Relaxed structures from a DFT study of these cases:
- an O vacancy with added S near the interface of amorphous HfO2 on amorphous SiO2
- an O vacancy near the interface of amorphous HfO2 on amorphous SiO2

They can include metastable forms and reference structures, such as a clean host or a free molecule. Learned potentials proposed many of the starting structures, and made any amorphous part.

A periodic cell (Hf40O149SSi35), relaxed in r2SCAN:
225
Lattice="11 0 0 0 11 0 0 0 24.3671" pbc="T T T"
O 7.055 3.549 0.139
Si 8.108 2.281 0.169
Hf 8.081 7.32 0.164
Hf 3.218 10.689 0.234
O 1.238 3.237 0.552
O 0.877 8.535 0.567
Hf 4.449 7.568 0.74
O 7.163 1.103 0.853
O 9.437 2.757 0.993
Hf 10.623 4.63 1.074
O 8.808 5.703 1.241
O 6.334 8.038 1.256
Hf 10.792 10.136 1.331
O 1.545 0.189 1.395
O 9.104 8.649 1.459
Hf 7.417 10.04 1.545
O 3.948 0.805 1.836
O 3.386 9.147 1.876
O 9.225 0.164 2.099
Hf 2.265 2.13 2.097
O 4.236 3.273 2.298
O 0.619 6.018 2.259
O 3.587 6.613 2.301
Hf 5.744 1.888 2.436
O 7.486 2.883 2.796
O 5.89 10.74 2.837
Hf 7.819 4.915 2.953
Hf 1.953 7.718 2.962
O 0.378 1.782 3.092
O 9.876 4.165 3.123
O 0.293 8.951 3.054
Hf 9.351 1.949 3.205
O 1.914 3.789 3.273
O 5.87 5.343 3.423
O 7.764 9.301 3.42
Hf 3.876 4.911 3.506
Hf 3.758 10.486 3.502
Hf 9.448 8.263 3.719
O 8.11 6.72 3.859
O 2.731 1.171 4.065
Hf 0.408 5.1 4.161
O 5.557 1.728 4.383
O 2.88 8.812 4.394
O 8.287 0.681 4.479
O 2.2 6.16 4.456
Hf 6.75 10.252 4.843
O 10.576 6.804 4.854
O 7.764 4.472 4.952
Hf 1.093 2.134 5.055
O 4.743 10.403 5.211
O 9.97 2.37 5.252
O 3.844 3.904 5.302
O 6.12 8.333 5.303
Hf 6.59 6.338 5.361
O 9.486 9.087 5.545
O 4.509 6.38 5.562
O 0.355 0.296 5.678
O 1.143 4.083 5.729
Hf 4.433 2.038 5.961
Hf 9.319 0.556 6.226
Hf 4.215 8.465 6.169
Hf 2.766 5.362 6.487
O 2.422 1.829 6.657
Hf 9.977 7.342 6.723
O 7.426 10.735 6.719
Hf 8.112 3.812 6.76
O 9.635 5.15 6.921
O 7.971 7.285 6.902
O 2.968 9.882 7.023
O 6.678 5.238 7.114
O 5.98 2.79 7.162
Hf 1.124 10.375 7.234
O 0.604 8.44 7.374
O 4.802 0.686 7.464
O 8.512 1.938 7.53
O 3.25 7.061 7.593
O 1.028 5.852 7.668
O 5.072 8.849 7.943
O 3.393 4.035 7.986
O 10.197 10.715 7.991
Hf 6.694 0.938 8.192
O 0.257 3.013 8.34
Hf 2.105 2.478 8.628
Hf 7.591 6.333 8.672
Hf 10.532 4.792 8.809
O 1.821 0.439 8.892
O 8.398 4.32 8.941
O 9.614 6.879 8.939
Hf 3.864 10.581 8.906
Hf 5.164 3.796 9.048
Hf 1.643 7.421 8.953
O 5.61 5.73 9.263
Hf 4.703 7.575 9.476
O 2.997 8.88 9.495
O 3.941 1.999 9.625
O 6.618 2.512 9.648
O 6.821 7.91 9.643
O 5.824 10.706 9.597
O 8.244 0.373 9.732
Hf 10.152 10.516 9.944
O 0.377 8.808 10.034
O 0.595 5.982 10.205
Hf 8.539 2.456 10.302
O 3.052 6.525 10.257
O 1.855 3.434 10.632
O 10.048 3.802 10.728
Hf 7.037 9.618 10.787
O 10.431 1.209 10.935
O 9.025 9.118 10.851
Hf 10.215 7.394 10.964
O 4.953 8.639 11.258
O 3.771 10.911 11.261
O 8.461 6.352 11.402
S 4.607 4.317 11.572
Hf 3.904 1.957 11.671
Hf 2.257 5.501 11.748
Hf 0.381 2.783 11.798
O 7.943 2.34 12.146
Si 4.043 9.62 12.203
O 7.225 10.82 12.306
O 0.754 7.013 12.379
O 2.112 1.654 12.587
O 5.44 1.662 12.828
O 7.078 8.157 12.779
Si 8.121 6.893 12.878
O 2.65 9.171 12.912
Si 7.007 1.271 12.954
O 0.857 4.381 13.035
O 9.572 7.595 13.293
O 3.152 6.289 13.374
O 5.048 9.83 13.482
Si 0.082 7.16 13.855
O 0.137 2.319 13.953
O 7.64 5.856 13.993
Si 6.138 8.761 14.023
Si 1.464 1.394 14.081
O 1.08 10.851 14.217
Si 1.893 9.458 14.323
O 7.484 1.123 14.507
O 9.374 3.993 14.543
Si 0.011 4.204 14.524
O 5.339 7.453 14.522
Si 4.183 6.294 14.595
O 0.765 8.367 14.647
O 4.822 4.798 14.745
O 0.03 5.874 14.765
O 7.17 9.492 15.044
O 2.619 1.851 15.078
Si 8.195 4.889 15.183
O 2.934 9.531 15.545
Si 7.71 10.953 15.586
O 7.015 3.964 15.796
O 0.603 3.832 16
Si 5.414 3.98 16.015
O 3.5 6.574 16.059
O 9.253 10.936 16.128
O 4.858 2.466 16.17
O 8.708 5.855 16.386
Si 3.378 1.935 16.506
O 6.869 0.281 16.926
O 0.367 1.344 16.91
Si 3.387 9.928 17.034
O 3.31 0.516 17.241
Si 0.9 2.87 17.249
O 4.935 9.593 17.258
Si 10.005 0.594 17.41
O 4.859 4.71 17.365
Si 4.277 6.223 17.439
O 2.503 2.905 17.457
O 5.616 7.101 17.61
Si 8.952 5.781 17.975
Si 6.198 10.277 17.974
O 2.554 9.126 18.15
O 9.123 1.733 18.175
O 10.352 6.471 18.399
O 7.138 9.03 18.419
O 8.783 4.263 18.47
O 0.193 3.299 18.639
O 10.322 10.491 18.558
O 3.286 6.576 18.661
O 7.867 6.57 18.835
Si 6.619 7.538 18.781
Si 9.635 3.029 19.011
O 5.888 0.117 19.318
Si 2.663 7.956 19.261
Si 10.678 7.191 19.813
O 1.197 7.676 19.777
Si 9.813 10.125 20.06
O 5.941 7.41 20.237
O 9.794 8.514 20.154
O 8.338 10.709 20.355
O 3.582 8.439 20.526
Si 6.875 0.349 20.575
O 9.455 2.835 20.608
O 7.01 1.934 20.839
O 10.464 6.11 21.011
O 10.802 10.805 21.164
Si 4.715 7.532 21.268
Si 8.184 2.747 21.602
O 4.01 6.119 21.632
O 6.175 10.659 21.851
O 7.661 4.218 22.027
O 0.991 7.473 22.539
Si 0.322 0.233 22.63
O 0.865 1.782 22.624
Si 10.642 6.512 22.575
O 5.391 8.244 22.594
O 2.556 3.996 22.712
O 5.148 4.09 22.817
Si 3.83 5.034 22.847
O 8.527 1.959 22.991
O 1.644 10.212 22.961
O 9.385 7.363 23.084
Si 6.109 9.646 23.079
Si 6.637 4.528 23.257
Si 1.911 2.711 23.483
Si 1.585 8.589 23.498
O 10.842 5.27 23.591
O 6.721 6.05 23.733
O 3.17 8.585 23.797
O 7.526 9.366 23.814
O 10.365 10.851 23.852
O 3.026 1.668 24.04
O 3.824 5.909 24.191
O 5.177 10.243 24.268

A periodic cell (Hf40O149SSi35, charge +5, net moment 1 μB), relaxed in r2SCAN:
225
Lattice="11 0 0 0 11 0 0 0 24.3671" pbc="T T T"
Si 7.851 2.344 0.04
O 6.903 3.678 0.026
Hf 3.262 10.786 0.074
O 1.191 3.178 0.545
O 0.825 8.596 0.721
O 6.883 1.241 0.833
O 9.198 2.772 0.911
Hf 10.506 4.529 0.877
Hf 4.293 7.498 0.864
O 1.603 0.201 1.153
O 8.698 5.723 1.199
O 6.195 7.989 1.216
O 8.965 8.655 1.35
Hf 10.711 10.461 1.306
Hf 7.151 10.009 1.397
O 3.839 0.843 1.829
O 8.868 0.132 1.895
O 3.233 9.109 1.95
Hf 2.055 1.986 2.095
O 0.594 5.844 2.092
Hf 5.576 1.885 2.476
O 3.361 6.577 2.482
O 0.061 1.33 2.582
O 4.097 3.31 2.554
Hf 7.831 4.906 2.833
Hf 1.585 7.867 2.811
O 5.696 10.678 2.815
O 7.295 2.953 2.852
Hf 9.185 1.863 2.961
O 0.11 9.298 2.995
O 9.739 4.069 3.053
Hf 9.299 8.311 3.328
O 7.522 9.188 3.321
O 5.944 5.466 3.469
Hf 3.645 10.365 3.472
O 1.44 3.315 3.648
Hf 3.966 5.018 3.672
O 2.448 0.905 3.932
Hf 0.358 5.052 3.965
O 8.3 6.594 3.998
O -0.001 7.153 4.226
O 8.192 0.599 4.328
O 2.744 8.607 4.447
O 5.493 1.464 4.478
Hf 6.589 10.219 4.737
O 2.162 5.605 4.784
O 10.118 2.247 5.021
Hf 1.225 1.922 5.198
O 7.567 4.377 5.311
O 9.361 9.015 5.313
O 4.565 10.155 5.27
O 3.854 3.691 5.403
Hf 6.666 6.255 5.352
O 6.104 8.219 5.392
O 4.545 6.204 5.519
O 10.301 5.204 5.685
O 0.383 0.112 5.788
Hf 9.314 0.231 5.949
Hf 4.169 8.233 6.04
Hf 4.574 1.961 6.109
Hf 10.056 7.274 6.093
Hf 9.093 3.614 6.229
O 2.68 1.275 6.628
Hf 2.791 5.066 6.645
O 7.396 10.573 6.597
O 1.292 3.373 6.712
O 8.173 6.702 6.796
O 8.628 1.794 7.06
O 0.525 8.185 7.088
O 6.155 2.687 7.316
O 5.049 0.502 7.531
Hf 0.84 10.19 7.483
O 3.365 6.878 7.623
O 1.197 5.716 7.878
O 9.827 10.42 7.883
O 5.025 8.697 7.996
Hf 7.022 0.855 8.056
O 3.644 3.776 8.125
O 9.361 4.37 8.077
O 5.906 5.753 8.06
O 2.651 9.464 8.071
Hf 2.088 2.307 8.396
Hf 7.909 6.063 8.71
Hf 1.719 7.526 8.741
O 0.78 0.785 8.787
Hf 5.586 3.809 8.845
Hf 4.283 10.426 8.947
O 9.766 6.778 9.084
Hf 10.909 4.893 9.213
Hf 4.979 7.206 9.286
O 3.42 1.278 9.453
O 6.287 10.476 9.542
O 8.379 1.17 9.575
O 7.43 4.307 9.679
O 6.985 7.549 9.704
O 0.496 9.091 9.659
Hf 10.105 0.095 9.82
O 1.17 3.415 9.815
O 5.752 2.345 10.183
O 3.104 7.334 10.288
O 0.814 6.395 10.384
O 5.022 5.234 10.545
Hf 8.453 2.84 10.747
O 9.12 9.503 10.714
Hf 10.259 7.798 10.768
O 9.963 4.205 10.953
Hf 7.117 9.357 10.998
O 10.279 1.652 11.102
O 5.113 8.473 11.108
O 3.913 10.62 11.195
Hf 4.26 1.626 11.38
O 2.815 4.748 11.426
S 4.283 4.494 11.671
O 8.786 6.82 11.707
Hf 0.521 3.123 11.872
Hf 2.133 6.667 12.048
Si 4.193 9.336 12.143
O 2.481 2.172 12.219
O 7.21 10.91 12.181
O 7.721 2.519 12.476
O 0.361 7.558 12.571
O 2.757 8.737 12.743
O 7.055 8.192 12.926
O 5.347 1.538 12.967
Si 6.942 1.231 13.102
O 0.816 4.726 13.168
Si 8.222 7.05 13.186
O 3.424 6.341 13.475
O 5.061 9.671 13.456
O 0.42 2.078 13.573
O 2.116 10.993 13.62
Si 1.929 1.584 13.717
O 7.618 5.789 13.954
O 9.304 7.856 14.095
Si 10.889 7.69 14.178
Si 6.147 8.732 14.234
Si 2.165 9.51 14.182
O 7.43 1.019 14.608
O 9.601 4.333 14.626
O 0.703 9.002 14.602
Si 0.165 4.787 14.703
O 4.971 4.728 14.816
Si 4.342 6.222 14.799
O 5.466 7.405 14.787
O 2.838 2.177 14.864
O 0.334 6.397 14.997
Si 8.234 4.961 15.239
O 7.167 9.498 15.183
O 3.166 9.248 15.38
Si 7.782 10.926 15.733
O 7.16 3.91 15.834
O 0.793 3.995 15.945
Si 5.558 3.902 16.116
O 9.36 10.961 16.088
O 5.001 2.386 16.227
O 3.51 6.406 16.162
Si 3.454 1.936 16.358
O 8.629 6.03 16.387
O 3.183 0.421 16.803
O 0.409 1.451 16.787
Si 3.46 9.845 16.876
O 7.06 0.224 17.13
Si 0.994 2.938 17.178
O 5.013 9.683 17.176
Si 10.093 0.672 17.368
O 2.598 2.857 17.367
O 4.987 4.651 17.447
Si 4.257 6.102 17.582
O 5.494 7.114 17.766
O 2.607 9.016 17.943
Si 8.949 5.885 17.972
O 9.21 1.812 18.12
Si 6.206 10.255 18.082
O 10.331 6.639 18.334
O 8.906 4.334 18.352
O 10.367 10.566 18.523
O 0.292 3.362 18.573
O 7.025 8.978 18.636
O 3.164 6.454 18.714
O 7.83 6.534 18.892
Si 6.553 7.461 18.926
Si 9.727 3.105 18.952
Si 2.647 7.946 19.163
O 5.79 0.129 19.369
Si 10.674 7.327 19.759
O 1.18 7.856 19.751
Si 9.787 10.212 20.004
O 9.743 8.602 20.133
O 3.641 8.498 20.333
O 8.314 10.819 20.297
O 5.901 7.169 20.371
Si 6.85 0.461 20.543
O 9.476 2.929 20.553
O 6.991 2.058 20.676
O 10.514 6.198 20.928
O 10.794 10.856 21.116
Si 4.618 7.578 21.242
Si 8.154 2.835 21.481
O 3.754 6.31 21.754
O 7.636 4.302 21.924
O 6.203 10.878 21.913
Si 10.628 6.515 22.498
O 5.258 8.434 22.482
Si 0.305 0.255 22.571
O 0.86 1.796 22.598
O 5.056 4.207 22.619
O 2.454 4.083 22.74
O 0.973 7.447 22.685
Si 3.73 5.11 22.847
O 8.355 2.011 22.903
O 9.369 7.347 23.029
Si 6.055 9.734 22.998
O 1.593 10.189 22.978
Si 6.543 4.615 23.078
Si 1.909 2.725 23.427
O 10.723 5.196 23.463
O 6.636 6.141 23.544
Si 1.525 8.606 23.613
O 7.456 9.345 23.734
O 10.309 10.933 23.785
O 3.099 1.706 23.867
O 3.126 8.595 23.897
O 3.814 5.842 24.295
Hf 7.973 7.349 24.347
O 5.243 10.284 24.33

A periodic cell (Hf40O149SSi35, charge +6), relaxed in r2SCAN:
225
Lattice="11 0 0 0 11 0 0 0 24.3671" pbc="T T T"
Si 7.878 2.334 0.095
O 7.012 3.77 0.233
O 0.465 8.775 0.258
O 1.24 3.184 0.515
Hf 10.613 4.576 0.812
O 6.899 1.249 0.868
O 9.241 2.761 0.917
Hf 4.215 7.587 0.887
O 8.843 5.744 0.996
O 1.687 0.167 1.107
O 6.117 8.049 1.213
Hf 10.772 10.406 1.204
O 8.924 8.582 1.312
Hf 7.171 9.948 1.399
O 3.888 0.787 1.799
O 8.919 0.066 1.871
Hf 2.079 1.956 2.079
O 0.582 5.771 2.157
O 3.151 8.939 2.231
Hf 7.789 4.802 2.436
Hf 5.612 1.843 2.526
O 4.067 3.221 2.518
O 3.4 6.484 2.521
O 0.126 1.304 2.584
O 0.221 9.027 2.846
Hf 9.235 1.8 2.936
O 7.335 2.881 2.91
O 5.775 10.686 2.854
O 9.661 4.053 2.992
Hf 1.764 7.654 3.297
Hf 9.384 8.162 3.26
O 7.591 9.075 3.295
O 5.963 5.255 3.398
Hf 3.71 10.389 3.438
Hf 3.961 4.908 3.645
O 1.442 3.31 3.658
O 8.268 6.377 3.781
O 2.487 0.897 3.933
Hf 0.232 4.941 3.974
O 8.231 0.519 4.312
O 10.936 7.042 4.341
O 5.428 1.494 4.542
O 2.109 5.673 4.702
Hf 6.685 10.05 4.736
O 2.683 8.491 4.837
O 10.149 2.248 5.01
Hf 1.267 1.928 5.199
Hf 6.743 6.106 5.18
O 4.669 9.982 5.159
O 9.399 8.921 5.268
O 3.701 3.628 5.377
O 6.224 8.074 5.417
O 4.569 6.097 5.497
O 0.446 0.093 5.713
O 7.372 4.276 5.749
O 10.246 5.135 5.755
Hf 9.377 0.153 5.891
Hf 4.313 8.137 6.096
Hf 4.592 1.997 6.196
Hf 10.077 7.246 6.197
Hf 9.066 3.55 6.302
Hf 2.774 5.111 6.59
O 7.517 10.405 6.59
O 2.712 1.221 6.681
O 1.254 3.317 6.808
O 8.184 6.644 6.804
O 8.605 1.693 6.995
O 0.543 8.236 7.142
O 5.117 0.344 7.38
Hf 0.969 10.223 7.416
O 6.079 2.559 7.625
O 3.408 6.847 7.668
O 1.178 5.764 7.814
O 9.971 10.449 7.855
Hf 7.087 0.713 7.992
O 3.619 3.815 8.031
O 5.081 8.697 8.004
O 5.847 5.693 8.137
O 9.369 4.196 8.2
O 2.684 9.435 8.161
Hf 2.136 2.314 8.424
Hf 7.892 5.988 8.685
Hf 1.738 7.548 8.78
O 0.952 0.715 8.857
Hf 5.467 3.907 8.926
Hf 4.332 10.424 8.899
O 9.764 6.688 9.06
Hf 10.986 4.856 9.174
Hf 4.964 7.214 9.332
O 3.725 1.42 9.442
O 8.436 1.091 9.523
O 7.018 7.534 9.638
O 6.275 10.545 9.593
O 7.338 4.145 9.682
O 0.496 9.053 9.737
Hf 10.2 10.991 9.81
O 1.247 3.405 9.877
O 3.096 7.335 10.342
O 0.836 6.344 10.374
Hf 8.605 2.805 10.606
O 5.194 5.534 10.678
O 9.129 9.441 10.67
Hf 10.25 7.713 10.772
O 4.803 3.28 10.869
O 10.013 4.224 10.961
Hf 7.137 9.299 10.993
O 10.359 1.614 11.056
O 5.12 8.502 11.063
O 3.701 10.508 11.116
Hf 3.953 1.469 11.515
O 3.062 4.765 11.482
S 4.552 4.625 11.731
O 8.72 6.803 11.689
Hf 0.479 3.13 11.927
Hf 2.135 6.565 12.111
Si 4.106 9.267 12.094
O 7.616 2.465 12.195
O 7.259 10.832 12.18
O 2.339 2.159 12.352
O 0.322 7.469 12.575
O 5.319 1.42 12.845
O 2.678 8.716 12.751
O 7.002 8.171 12.908
Si 6.936 1.206 12.976
O 0.879 4.736 13.204
Si 8.162 7.019 13.176
O 4.988 9.651 13.389
O 3.46 6.412 13.525
O 1.999 10.998 13.63
O 0.274 2.117 13.656
Si 1.754 1.569 13.864
O 7.568 5.751 13.936
O 9.251 7.819 14.08
Si 10.836 7.665 14.17
Si 6.119 8.791 14.206
Si 2.094 9.499 14.179
O 7.464 1.155 14.482
O 9.595 4.358 14.597
O 0.627 8.995 14.576
Si 0.161 4.8 14.735
O 2.735 2.151 14.949
O 4.98 4.795 14.875
Si 4.363 6.291 14.862
O 5.487 7.48 14.855
O 0.313 6.405 15.021
O 7.162 9.639 15.056
Si 8.21 4.951 15.23
O 3.094 9.296 15.383
Si 7.779 0.058 15.628
O 7.152 3.895 15.846
O 9.344 0.062 16.032
O 0.757 4.019 15.995
O 4.941 2.447 16.247
Si 5.551 3.945 16.159
O 3.518 6.46 16.216
Si 3.412 1.966 16.434
O 8.589 6.032 16.368
O 0.389 1.488 16.82
O 3.18 0.448 16.884
Si 3.49 9.874 16.864
O 7.026 0.377 17.005
O 5.07 9.74 17.001
Si 0.958 2.973 17.242
Si 10.049 0.716 17.361
O 2.563 2.897 17.438
O 5.026 4.717 17.497
Si 4.247 6.143 17.645
O 5.419 7.218 17.876
Si 6.242 10.329 17.933
Si 8.902 5.917 17.958
O 2.746 9.026 17.983
O 9.166 1.847 18.125
O 10.278 6.692 18.287
O 8.864 4.374 18.369
O 7.133 9.06 18.401
O 10.291 10.579 18.491
O 0.238 3.385 18.629
O 3.13 6.446 18.769
O 7.776 6.57 18.871
Si 6.593 7.616 18.895
Si 9.662 3.135 18.978
Si 2.655 7.959 19.196
O 5.78 0.111 19.266
O 1.139 7.967 19.639
Si 10.662 7.373 19.703
Si 9.739 10.239 19.987
O 9.722 8.628 20.137
O 8.254 10.814 20.288
O 6.044 7.569 20.412
O 3.578 8.463 20.442
Si 6.778 0.427 20.499
O 9.36 2.944 20.57
O 6.887 2.024 20.705
O 10.6 6.208 20.849
O 10.718 10.951 21.083
Si 4.684 7.618 21.265
Si 8.042 2.821 21.498
O 4.029 6.195 21.653
O 6.088 10.777 21.823
O 7.543 4.28 21.999
Si 10.799 6.555 22.408
Si 0.323 0.404 22.49
O 0.908 1.934 22.47
O 1.147 7.507 22.483
O 5.167 8.396 22.629
O 2.471 4.18 22.686
O 1.646 10.345 22.787
O 8.245 2.015 22.93
O 5.05 4.144 22.919
Si 3.774 5.147 22.86
O 9.492 7.351 22.914
Si 6.021 9.72 23.001
Si 6.548 4.629 23.221
Si 1.931 2.822 23.361
O 10.928 5.276 23.421
Si 1.49 8.76 23.421
O 6.657 6.165 23.614
O 7.457 9.361 23.687
O 10.393 0.198 23.779
O 3.142 1.822 23.792
O 3.018 8.782 24.017
O 3.722 5.998 24.239
Hf 8.095 7.399 24.196
O 5.252 10.341 24.32
Hf 3.294 10.926 24.289

A periodic cell (Hf40O149SSi35, charge +4), relaxed in r2SCAN:
225
Lattice="11 0 0 0 11 0 0 0 24.3671" pbc="T T T"
Si 7.83 2.348 0.045
O 6.873 3.67 0.004
Hf 7.948 7.347 0.021
Hf 3.244 10.803 0.088
O 1.155 3.203 0.545
O 0.797 8.63 0.728
O 6.867 1.249 0.845
O 9.174 2.777 0.912
Hf 10.46 4.542 0.907
Hf 4.269 7.534 0.863
O 1.583 0.224 1.148
O 6.174 7.996 1.225
O 8.655 5.743 1.265
Hf 10.694 10.483 1.322
O 8.942 8.669 1.371
Hf 7.138 10.025 1.424
O 3.837 0.864 1.825
O 8.849 0.144 1.914
O 3.226 9.153 1.949
Hf 2.049 2.008 2.077
O 0.571 5.846 2.092
Hf 5.563 1.912 2.494
O 4.094 3.346 2.519
O 3.342 6.621 2.472
O 0.04 1.352 2.575
Hf 1.574 7.899 2.849
O 5.695 10.706 2.838
O 7.279 2.981 2.862
Hf 9.165 1.881 2.973
Hf 7.821 4.941 2.95
O 0.091 9.322 3.006
O 9.735 4.072 3.062
O 7.497 9.195 3.344
Hf 9.278 8.325 3.351
O 5.934 5.505 3.538
Hf 3.648 10.393 3.481
O 1.434 3.331 3.624
Hf 3.964 5.049 3.651
O 2.418 0.911 3.891
Hf 0.358 5.062 3.964
O 8.31 6.631 4.085
O 10.998 7.168 4.219
O 8.172 0.622 4.344
O 5.434 1.495 4.49
O 2.713 8.645 4.454
O 2.156 5.634 4.762
Hf 6.584 10.224 4.777
O 10.109 2.265 5.017
Hf 1.219 1.935 5.168
O 3.837 3.721 5.318
O 7.606 4.398 5.272
O 9.359 9.038 5.322
O 4.568 10.143 5.271
O 6.108 8.212 5.439
O 4.499 6.231 5.537
Hf 6.632 6.249 5.494
O 0.373 0.123 5.73
O 10.31 5.212 5.692
Hf 9.305 0.243 5.965
Hf 4.577 2.045 6.147
Hf 10.056 7.283 6.09
Hf 4.161 8.259 6.08
Hf 9.104 3.62 6.237
O 2.681 1.265 6.573
Hf 2.807 5.074 6.614
O 7.393 10.612 6.624
O 1.292 3.378 6.677
O 8.215 6.721 6.825
O 8.668 1.806 7.092
O 0.548 8.19 7.065
O 6.22 2.73 7.252
Hf 0.883 10.198 7.399
O 5.052 0.537 7.529
O 3.407 6.844 7.664
O 1.215 5.73 7.834
O 3.716 3.67 7.948
O 6.011 5.742 7.905
O 9.885 10.401 7.854
O 5.047 8.696 7.986
O 2.696 9.454 7.981
Hf 7.02 0.919 8.099
O 9.365 4.361 8.093
Hf 2.107 2.289 8.352
O 0.838 0.749 8.737
Hf 7.944 6.055 8.736
Hf 1.733 7.536 8.721
Hf 5.618 3.819 8.832
Hf 4.315 10.425 8.937
O 9.8 6.783 9.073
Hf 10.952 4.889 9.187
Hf 4.983 7.179 9.278
O 3.446 1.299 9.428
O 6.321 10.445 9.508
O 8.447 1.119 9.571
O 1.211 3.411 9.74
O 7.431 4.326 9.726
O 6.987 7.514 9.709
O 0.537 9.088 9.669
Hf 10.178 0.056 9.799
O 5.907 2.209 9.992
O 4.81 5.218 10.221
O 0.854 6.396 10.344
O 3.123 7.409 10.263
Hf 8.537 2.817 10.705
O 9.157 9.474 10.695
Hf 10.297 7.775 10.772
O 10.028 4.199 10.92
O 10.374 1.652 11.031
Hf 7.149 9.343 10.966
O 5.138 8.49 11.084
O 3.963 10.669 11.161
Hf 4.341 1.727 11.295
O 2.707 4.728 11.483
S 4.259 4.469 11.568
O 8.806 6.8 11.7
Hf 0.62 3.129 11.855
Hf 2.209 6.668 12.002
Si 4.226 9.385 12.104
O 2.543 2.128 12.207
O 7.253 10.882 12.161
O 7.828 2.473 12.437
O 0.405 7.483 12.563
O 2.812 8.748 12.706
O 5.423 1.585 12.883
O 7.069 8.177 12.912
Si 6.998 1.216 13.059
O 0.716 4.632 13.224
Si 8.246 7.048 13.179
O 5.09 9.696 13.43
O 0.452 2.001 13.504
O 3.242 6.372 13.613
O 2.166 10.952 13.639
Si 1.966 1.539 13.681
O 7.647 5.805 13.981
O 9.344 7.869 14.056
Si 10.923 7.633 14.164
Si 6.138 8.713 14.202
Si 2.217 9.459 14.164
O 7.43 0.993 14.584
O 0.762 8.933 14.584
Si 0.112 4.729 14.75
O 5.423 7.395 14.734
O 9.548 4.277 14.758
Si 4.269 6.239 14.837
O 2.822 2.153 14.864
O 4.897 4.745 14.86
O 0.273 6.343 15.03
O 7.148 9.465 15.18
Si 8.197 4.982 15.296
O 3.204 9.198 15.378
Si 7.754 10.9 15.717
O 7.102 3.948 15.873
O 0.782 3.953 15.983
Si 5.501 3.91 16.139
O 9.325 10.927 16.102
O 4.982 2.38 16.228
O 3.521 6.456 16.244
Si 3.444 1.902 16.348
O 8.57 6.068 16.442
O 3.213 0.377 16.781
O 0.387 1.403 16.799
Si 3.464 9.8 16.874
O 7.008 0.208 17.103
Si 0.983 2.885 17.196
O 5.002 9.602 17.227
Si 10.061 0.644 17.374
O 2.584 2.788 17.386
O 4.93 4.616 17.494
Si 4.279 6.099 17.636
O 5.568 7.048 17.793
Si 8.949 5.887 18.009
O 2.581 9.008 17.951
O 9.179 1.792 18.12
Si 6.209 10.218 18.08
O 8.926 4.324 18.339
O 10.338 6.637 18.358
O 10.336 10.548 18.539
O 0.287 3.3 18.6
O 7.074 8.959 18.614
O 3.212 6.479 18.785
Si 9.712 3.079 18.953
O 7.867 6.514 18.996
Si 6.594 7.453 18.96
Si 2.648 7.963 19.192
O 5.79 0.081 19.374
Si 10.674 7.322 19.787
O 1.183 7.844 19.781
Si 9.774 10.207 20.027
O 9.749 8.599 20.166
O 8.297 10.797 20.328
O 5.902 7.23 20.398
O 3.63 8.543 20.363
Si 6.831 0.438 20.555
O 9.445 2.911 20.552
O 6.965 2.037 20.676
O 10.498 6.199 20.958
O 10.776 10.877 21.124
Si 4.605 7.608 21.261
Si 8.123 2.822 21.481
O 3.739 6.333 21.751
O 7.601 4.292 21.904
O 6.173 10.868 21.925
Si 10.594 6.533 22.528
O 5.237 8.434 22.526
Si 0.283 0.279 22.583
O 0.84 1.82 22.598
O 5.029 4.229 22.61
O 2.43 4.11 22.746
O 0.941 7.465 22.704
Si 3.709 5.135 22.849
O 8.331 2.007 22.904
Si 6.04 9.737 23.027
O 1.569 10.213 22.978
Si 6.522 4.618 23.07
O 9.337 7.369 23.054
Si 1.879 2.754 23.436
O 10.676 5.214 23.489
O 6.638 6.141 23.537
Si 1.493 8.634 23.624
O 7.441 9.355 23.758
O 10.287 10.959 23.795
O 3.067 1.738 23.892
O 3.095 8.623 23.898
O 3.802 5.872 24.292
O 5.224 10.292 24.35
